Calculated properties

1. theta-aluminum oxide, nitrogen-on-oxygen substitution, charge +2, spin 1/2, on the O site with 3 Al at a mean 1.83 Å, about C1 symmetry, nucleus: N with 1 O at 1.38 Å and 2 Al at 1.91 to 2.08 Å, part of the defect and with the most spin: HSE06 Np↑ − Np↓ in the atom's PAW sphere 0.476 electrons
2. alpha-quartz silica (space group P3221), vacancy–germanium complex (V_O–Ge_Si), charge -1, spin 1/2, about C1 symmetry, nucleus: O with 1 Si at 1.57 Å and 1 Ge at 1.87 Å, 1.87 Å from the atom with the most spin: HSE06 (remark: a lower, rearranged state exists) Np↑ − Np↓ in the atom's PAW sphere 0.065 electrons
3. beta-gallium(III) oxide, iron-on-gallium substitution, charge +1, spin 2, on the Ga site with 6 O at a mean 2.00 Å, about C1 symmetry, nucleus: O with 1 Fe at 1.84 Å and 2 Ga at 1.90 to 2.06 Å, 1.84 Å from the atom with the most spin: HSE06 (remark: the ground state is unsure) Np↑ − Np↓ in the atom's PAW sphere 0.020 electrons
4. baddeleyite-type hafnia, fluorine–aluminum complex (F_O–Al_Hf), charge +1, spin 1/2, on the O site with 3 Hf at a mean 2.08 Å, about C1 symmetry, nucleus: O with 3 Hf at 2.12 to 2.21 Å and 1 O at 2.40 Å, with the most spin: HSE06 (remark: a lower, rearranged state exists) Np↑ − Np↓ in the atom's PAW sphere 0.598 electrons
5. ordered Hf0.5Zr0.5O2 (space group Pc), vacancy–carbon complex (V_O–C_O), polar orthorhombic phase, Hf and Zr in alternate (001) planes, charge +3, spin 1/2, on the O site with 1 Hf and 2 Zr at a mean 2.11 Å and the O site with 2 Hf and 1 Zr at a mean 2.11 Å, about C1 symmetry, nucleus: O with 2 Hf at 2.11 to 2.26 Å and 2 Zr at 2.15 to 2.29 Å, 2.64 Å from the atom with the most spin: HSE06 Np↑ − Np↓ in the atom's PAW sphere 0.014 electrons
6. bixbyite In2O3 (space group Ia-3), Na on In's site, charge -1, spin 1/2, on the In site with 6 O at a mean 2.18 Å, about C1 symmetry, nucleus: O with 3 In at 2.16 to 2.40 Å and 1 Na at 2.48 Å, with the most spin: HSE06 (remark: this charge is never the stable one) Np↑ − Np↓ in the atom's PAW sphere 0.667 electrons
7. monoclinic ZrO2 (space group P21/c), vacancy of O, charge +1, spin 1/2, on the O site with 3 Zr at a mean 2.09 Å, about C1 symmetry, nucleus: O with 4 Zr at 2.12 to 2.36 Å, 4.43 Å from the atom with the most spin: HSE06 Np↑ − Np↓ in the atom's PAW sphere 0.011 electrons
8. wurtzite aluminum nitride, carbon-on-aluminum substitution, charge -2, spin 1/2, about Cs symmetry, nucleus: N with 4 Al at 1.80 to 2.16 Å, 2.78 Å from the atom with the most spin: HSE06 (remark: this charge is never the stable one) Np↑ − Np↓ in the atom's PAW sphere 0.030 electrons
9. c-boron nitride, nitrogen self-interstitial, charge +1, spin 1, about D2d symmetry, nucleus: N with 1 N at 1.24 Å and 2 B at 1.49 Å, part of the defect and with the most spin, mean of 2 alike: HSE06 Np↑ − Np↓ in the atom's PAW sphere 0.557 electrons
10. Si2N2O (space group Cmc21), O on N's site next to a vacancy of N, charge -1, spin 1/2, about C1 symmetry, nucleus: O with 2 Si at 1.63 to 1.65 Å, part of the defect, 2.59 Å from the atom with the most spin: HSE06 Np↑ − Np↓ in the atom's PAW sphere 0.007 electrons
11. wurtzite gallium nitride, iron-on-gallium substitution, charge -1, spin 2, about Cs symmetry, nucleus: N with 3 Ga at 1.90 to 1.91 Å and 1 Fe at 2.06 Å, 2.06 Å from the atom with the most spin: HSE06 Np↑ − Np↓ in the atom's PAW sphere 0.021 electrons
12. 4H-silicon carbide, oxygen–aluminum complex (O_i–Al_Si), 4H polytype, charge 0, spin 1/2, on the quasi-cubic site of Si, about Cs symmetry, nucleus: O with 1 C at 1.37 Å, 1 Si at 1.67 Å and 1 Al at 1.86 Å, part of the defect, 1.37 Å from the atom with the most spin: HSE06 Np↑ − Np↓ in the atom's PAW sphere 0.054 electrons